Calculated properties

Calculations on RbSO2F (P21/m) with r2SCAN+rVV10 yield a pressure dependence of the mean index of refraction d⟨n⟩/dP of 21.79 10⁻³ per GPa, a highest photoelastic stress coefficient of 7.8 per TPa, a maximum M$_{2}$ (longitudinal acoustic mode) of 15.6 10⁻¹⁵ s³/kg and a maximum n⁷p²/(ρv) for Brillouin scattering of 182.8 10⁻⁹ m² s/kg. With r2SCAN+rVV10, we obtain for cesium dibromoiodate(I) (CsIBr$_{2}$) (R$\bar{3}$m) a pressure dependence of the mean index of refraction d⟨n⟩/dP of 62.31 10⁻³ per GPa, a highest photoelastic stress coefficient of 57.38 per TPa, a maximum M$_{2}$ (longitudinal acoustic mode) of 143.35 10⁻¹⁵ s³/kg and a maximum n⁷p²/(ρv) for Brillouin scattering of 1362 10⁻⁹ m² s/kg. With r2SCAN+rVV10, we obtain for chalcopyrite cadmium silicon diphosphide a pressure dependence of the mean index of refraction d⟨n⟩/dP of -3.42 10⁻³ per GPa, a highest photoelastic stress coefficient of 39.1 per TPa, a maximum M$_{2}$ (longitudinal acoustic mode) of 16.66 10⁻¹⁵ s³/kg and a maximum n⁷p²/(ρv) for Brillouin scattering of 158.5 10⁻⁹ m² s/kg. Calculations on lithium hexafluorobismuthate (LiBiF$_{6}$) (R$\bar{3}$) with r2SCAN yield a pressure dependence of the mean index of refraction d⟨n⟩/dP of 25.10 10⁻³ per GPa, a highest photoelastic stress coefficient of 4.71 per TPa and a maximum M$_{2}$ (longitudinal acoustic mode) of 11.3 10⁻¹⁵ s³/kg. With r2SCAN+rVV10, we obtain for LiAs3O4Cl2 (P1) a pressure dependence of the mean index of refraction d⟨n⟩/dP of 32.69 10⁻³ per GPa, a highest photoelastic stress coefficient of 24.33 per TPa, a maximum M$_{2}$ (longitudinal acoustic mode) of 61.3 10⁻¹⁵ s³/kg and a maximum n⁷p²/(ρv) for Brillouin scattering of 1524.1 10⁻⁹ m² s/kg. Calculations on sphalerite zinc telluride with r2SCAN+rVV10 yield a pressure dependence of the mean index of refraction d⟨n⟩/dP of -3.71 10⁻³ per GPa, a highest photoelastic stress coefficient of 32.36 per TPa, a maximum M$_{2}$ (longitudinal acoustic mode) of 11.9 10⁻¹⁵ s³/kg and a maximum n⁷p²/(ρv) for Brillouin scattering of 35.7 10⁻⁹ m² s/kg. With PBE, we obtain for double perovskite Ba$_{2}$ScSbO$_{6}$ a pressure dependence of the mean index of refraction d⟨n⟩/dP of -1.68 10⁻³ per GPa, a highest photoelastic stress coefficient of 3.13 per TPa, a maximum M$_{2}$ (longitudinal acoustic mode) of 0.81 10⁻¹⁵ s³/kg and a maximum n⁷p²/(ρv) for Brillouin scattering of 21.4 10⁻⁹ m² s/kg. With r2SCAN+rVV10, we obtain for rubidium tribromide (RbBr$_{3}$) (R$\bar{3}$m) a pressure dependence of the mean index of refraction d⟨n⟩/dP of 55.74 10⁻³ per GPa, a maximum M$_{2}$ (longitudinal acoustic mode) of 149.39 10⁻¹⁵ s³/kg and a maximum n⁷p²/(ρv) for Brillouin scattering of 1576 10⁻⁹ m² s/kg.